TlLa5Te4 (space group I4/m) by r2SCAN+rVV10 => states at the Fermi level 0.46 per eV per atom
C3H10ClNO3 (space group P212121) by r2SCAN+rVV10 => electron mass (along c) 4.3 m_e, electron mass (along b) 10 m_e, electron mass (along a) 17 m_e
Ge2Ir2Tb (space group P4/nmm, tetragonal) by r2SCAN => mean Bader charge (Tb) 1.74 e, mean Bader charge (Ir) -1.19 e, mean Bader charge (Ge) 0.32 e
Hf6PdSb2 (space group P-62m, hexagonal), Mössbauer hyperfine parameters of 121Sb by r2SCAN => isomer shift against InSb (Sb) 2.38 mm/s, quadrupole coupling (Sb) 0.32 mm/s, field gradient Vzz (Sb) -0.73 ×10²¹ V/m², field gradient's asymmetry (Sb) 0.00
Mg4Rh2Cu (space group R-3m) by r2SCAN => interband ε2 (3 eV) 7.5, interband ε2 (5 eV) 3.4
Ga3NiRh2Sc3 (space group P-62m, hexagonal) by r2SCAN => mean interband ε2 from 800 to 2500 nm 41
LaPdSb3 (space group Pbcm, orthorhombic) by r2SCAN+rVV10 => states at the Fermi level 0.24 per eV per atom
BaMg5As4 (space group P-3m1) by r2SCAN with spin–orbit coupling => valence split off energy 0.28 eV, valence spin splitting 0.00 meV, valence spin splitting coefficient α 0.00 eV Å, conduction spin splitting 0.00 meV, conduction spin splitting coefficient α 0.00 eV Å